r2SCAN with HSE06 band edges predicts that Fe on top of 3C-SiC(110) (remark: this method failed its lab check) has a barrier height ΦBn of 0.47 eV and a barrier height ΦBp of 1.75 eV.

r2SCAN with HSE06 band edges gives Hf on top of Ga2AsP(110) (remark: this method failed a lab check: a barrier's change between two contacts on one III–V crystal; this method failed a lab check: a barrier's change between two nitrides or other such compounds on Si or Ge) a barrier height ΦBn of 0.98 eV and a barrier height ΦBp of 0.83 eV.

r2SCAN with hybrid band edges gives amorphous Zr0.8Ba0.2O1.8 in contact with GaN (remark: a learned potential made the glass; this method failed a lab check: barrier for electrons) a CBO (Zr0.8Ba0.2O1.8 minus GaN) of 1.962 eV.

r2SCAN with HSE06 band edges gives Co on In2AsP(001) (remark: this method failed a lab check: a barrier's change between two contacts on one III–V crystal; this method failed a lab check: a barrier's change between two nitrides or other such compounds on Si or Ge) a barrier height ΦBn of 0.02 eV and a barrier height ΦBp of 0.73 eV.

r2SCAN with HSE06 band edges gives ZrOs on top of GaSb(110) (remark: this method failed its lab check) a barrier height ΦBn of 0.10 eV and a barrier height ΦBp of 0.44 eV.

r2SCAN+rVV10 with HSE06 band edges gives 1L α-In2Se3 (tetrahedral In down) contacted by Pb(111) (remark: this method failed a lab check: a barrier's change between two contacts, against spectra) a barrier height ΦBn of 0.091 eV and a barrier height ΦBp of 1.446 eV.

r2SCAN+rVV10 with HSE06 band edges gives a film of Zr2Ni(110) [I4/mcm] on NbBO4(110) [I4_1/amd] (remark: this method failed a lab check: a barrier's change between two metals on one substrate) a barrier height ΦBn of 0.49 eV and a barrier height ΦBp of 3.81 eV.

r2SCAN+rVV10 with HSE06 band edges gives Pt(001) on CdF2(110) (fluorite structure) a barrier height ΦBn of 1.65 eV.

r2SCAN with HSE06 band edges predicts that Ir2Si on top of β-Ga2O3(001) (remark: this method failed its lab check) has a barrier height ΦBn of 0.34 eV and a barrier height ΦBp of 3.85 eV.

r2SCAN+rVV10 with HSE06 band edges gives 1L MoSSe (S side down) contacted by Y(0001) (remark: this method failed a lab check: a barrier's change between two contacts, against spectra) a barrier height ΦBn of 0.522 eV and a barrier height ΦBp of 1.425 eV.

r2SCAN+rVV10 with HSE06 band edges predicts that 1L MoSe2 contacted by Pt3Sn(111) (remark: this method failed a lab check: a barrier's change between two contacts, against spectra) has a barrier height ΦBn of 0.828 eV and a barrier height ΦBp of 0.977 eV.

As measured, Pt on GaN has a Schottky barrier for electrons of 1.1 eV ((0001) face, chemically cleaned, air-exposed surface, I-V). r2SCAN+rVV10 with HSE06 band edges predicts that Pt(111) bonded to GaN(10−10) has a barrier height ΦBn of 1.76 eV.

r2SCAN+rVV10 with HSE06 band edges predicts that Fm-3m NiSi2(111) on Pnma SrZnO2(001) (remark: this method failed a lab check: a barrier's change between two metals on one substrate) has a barrier height ΦBn of -0.05 eV and a barrier height ΦBp of 3.91 eV.

r2SCAN with HSE06 band edges predicts that Cu3Se2 on top of Ge(001) (remark: this method failed its lab check) has a barrier height ΦBn of 0.71 eV and a barrier height ΦBp of -0.05 eV.

r2SCAN+rVV10 with HSE06 band edges predicts that a film of Co2Si(100) [Pnma] on Cs2SnCl6(100) [Fm-3m] (remark: this method failed a lab check: a barrier's change between two metals on one substrate) has a barrier height ΦBn of 0.56 eV and a barrier height ΦBp of 3.36 eV.

r2SCAN with hybrid band edges gives amorphous Si0.9Nd0.1O1.95 in contact with GaN (remark: a learned potential made the glass; this method failed a lab check: barrier for electrons; 4f levels left out) a CBO (Si0.9Nd0.1O1.95 minus GaN) of 3.57 eV.